Calculated properties

DD-PBE0 on HSE06 geometries predicts that the Os_In defect in bixbyite In2O3 (charge +3, spin 1, on the In site with 6 O at a mean 2.19 Å, about C2 symmetry, nucleus: In with 6 O at 2.13 to 2.41 Å, 3.43 Å from the atom with the most spin, mean of 2 alike) has an indium-115 quadrupole coupling constant eQV_zz/h of 204 MHz and a spin-up minus spin-down electron count in the atom's Voronoi cell of 0.007 electrons.